Calculated properties

[r2SCAN+rVV10] monoclinic RbAgHfTe₃ (rubidium silver hafnium telluride) in P2₁/m: electron effective mass = 0.61 mₑ
[HSE06 with spin-orbit coupling where it matters] rhombohedral Pb₂TeI₂ in R3̄m, carriers: electrons: electron effective mass = 0.19 mₑ
[DFT (r2SCAN)] KFeSe2 in C2/c: electron effective mass = 5.03 mₑ
[HSE06 with spin-orbit coupling where it matters] trigonal WSeS in P3̄m1: electron effective mass = 0.61 mₑ
[r2SCAN+rVV10] tetragonal Rb₂HfI₆ (rubidium hafnium iodide) in P4/mnc: electron effective mass = 1.38 mₑ
[DFT (r2SCAN)] trigonal SrCdSbBr in P3̄m1: electron effective mass = 0.15 mₑ
[r2SCAN+rVV10] monoclinic NbS₂ICl in Cm: electron effective mass = 1.45 mₑ
[DFT (PBE)] Tl2BaTe2O8 in R-3m: electron effective mass = 0.46 mₑ